With HSE06, we obtain for KH2SeI (space group Pmma) a computed band gap of 4.61 eV.
Calculations on Tl2Hg3Se3S (space group Cc) with HSE06+D3 yield a computed band gap of 1.78 eV.